Q: What does RPBE give for Ag diffusion in bulk Rh (remark: the same calculation in r2SCAN missed its lab check)?
A: The substitutional silver energy relative to the most stable silver state there is 0.00 eV and the relative stability of the Ag_Rh–V_Rh pair (energy above the most stable Ag state there) is 1.50 eV.